Computed values

DFT (r2SCAN) gives LaZn7Al5 (Imm2) an unscreened free-carrier plasma energy ħω_p of 5.63 eV, a lowest bare plasma energy over all polarisations of 4.99 eV, a lowest plasmon energy of 13.21 eV, a plasmonic figure of merit −ε′/ε″ at 633 nm of 0.74, a solar absorptivity of the opaque material of 24 % and a VLT (10 nm film) of 12 %.

DFT (r2SCAN) gives TiNbMoRh (P4mm) an unscreened free-carrier plasma energy ħω_p of 3.22 eV, a lowest bare plasma energy over all polarisations of 2.42 eV, a lowest plasmon energy of 11.31 eV, a plasmonic figure of merit −ε′/ε″ at 633 nm of 0.19, a solar absorptivity of the opaque material of 35 % and a VLT (10 nm film) of 13 %.